DFT results

## Zr₂GeC MAX phase (#194)
DFT-r2SCAN results
C 2p-band center vs. E_F (occupied states): -3.32 eV

## CoPd2Se2 (Ibam)
DFT-r2SCAN results
shear modulus of elasticity: 44.9 GPa
Young's modulus: 118 GPa
Poisson ratio (ν): 0.32
D_calc: 8.91 g cm⁻³
bulk modulus under hydrostatic loading: 108 GPa
elastic anisotropy index Aᵁ: 0.06